Calculated properties

crystal	symmetry	system	functional	net spin moment [μB per atom]
CoB	P-6m2	on the lattice of RuB	DFT-HSE06	0.72
FePd2Cu	I4/mmm	spin-parallel state	WC	0.94
Ag3Mn3VS8	R-3m	+1.5% biaxial strain in (0001), no Poisson relaxation	DFT-HSE06	0.87
Pd3Co2In2	C2/m	-	DFT-PBEsol	0.45
MgVF6	C2/m	C2/m order with 56% unlike pairs	HISS	0.12
Mn2Nb5	I4/mmm	-	DFT-PBEsol	0.16
MnPd4CuGa2	P4/mmm	external pressure of 6 GPa	LDA+SOC	0.00
K2NiCl5	I4mm	-	DFT-r2SCAN	0.12